RPBE//rev-vdW-DF2 run on Al(C2H5)2(N(CH3)2) adsorbed on Al-terminated D0₂₃-ZrAl3(110) (remark: the same calculation in rev-vdW-DF2 missed its lab check; some starts fell apart, so it may be short-lived) finished: adsorption energy E_ads (negative = bound) = -0.62 eV, ΔE_form (ref. Al(s), CH4(g), NH3(g), H2(g)) = 4.71 eV
r2SCAN on HSE06 geometries run on alpha-quartz SiO2 (P3221), complex formed by Si-site C and a Na interstitial, charge 0, spin 1/2, about C1 symmetry, nucleus: Na with 6 O at 2.10 to 2.77 Å, part of the defect, 2.91 Å from the atom with the most spin (remark: the isotropic part lacks core polarization) finished: ²³Na isotropic hyperfine coupling constant = 10.5 MHz, ²³Na dipolar hyperfine coupling T (A∥ = a_iso + 2T) = 0.82 MHz
rev-vdW-DF2//r2SCAN+rVV10 run on Si(111) with H termination away from the reaction site, reaction Si3H8(g) → Si2H5* + SiH3* (dissociative adsorption) at two neighbouring top atoms (bare Si and bare Si), 1.15 nm² cell (remark: not checked against measurements) finished: E_ads before reaction (negative = bound) = -0.66 eV, energy of the product relative to the separated reactants = -2.89 eV
LAK on r2SCAN geometries run on amorphous In-Ga oxide (In:Ga = 1:2), O atom (bonded to 1 In and 2 Ga; 3.64 Å from the defect) at interstitial H (charge -1; as a hydroxyl; nearest metals Ga at 2.4 Å, Ga at 2.5 Å, Ga at 2.5 Å, In at 2.9 Å and Ga at 3.2 Å) (remark: such values missed their lab check; a learned potential made the glass; metals trap two of the electrons, and in HSE06 such forms are almost never as stable as charge +1) finished: ¹⁷O C_Q = 5.17 MHz
r²SCAN run on interstitial H near the interface of SiO2 on Si(111), 2.0 Å into the amorphous SiO2 from interface 1, bonded to 1 O at charge +1, bonded to 1 Si at charge -1 (remark: one site in one model; its rebonding leaves an atom further out short of a bond; the defect moves or rebonds away from this site; its depth differs with its charge; the same calculation in HSE06 missed its lab check) finished: disproportionation energy U_eff for 2 D^q → D^(q+1) + D^(q−1), q = 0 = 0.64 eV
RPBE ΔSCF on r2SCAN+rVV10 geometries run on TiN(111), with a full layer of NH in the places of the next N, C atom (in C6H18HfN3; bonded to 3 H and N; one of 6 alike) of the adsorbed product of the step N-H* + Hf(NMe2)4 → N-Hf(NMe2)3* + HNMe2, coverage 1.08 per nm² (remark: not checked against measurements; an idealized termination; the product may have lower forms; the hole is probably overscreened in this small cell) finished: core-level C 1s binding-energy shift (relative to C bonded to 3 H and N in gaseous Hf(NMe2)4, a mean over 8 such atoms, after adding the adsorbate-free surface's work function) = -2.66 eV
PBE0-D3(BJ)//ωB97X-D3(BJ) run on gas-phase WH2(O)Cl2···AlH3 adduct formed prior to ligand exchange to WH3(O)Cl and AlH2Cl, singlet (remark: not checked against measurements) finished: H_rel (298 K, separated reactants as zero) = -134.1 kJ/mol
RPBE//r2SCAN+rVV10 run on hydroxylated monoclinic HfO2(-111), with 2.3 terminal OH and 2.3 bridging OH per nm², reaction O-H* + Sn(NMe2)4 → O-Sn(NMe2)3* + HNMe2 (first ligand exchange), 1.31 nm² cell (remark: r2SCAN+rVV10 missed its lab check on barriers; the path ends above the lowest product, and the step's own rise may be far lower) finished: effective energy barrier including the desorption step (largest climb from any state to any later state) = 1.30 eV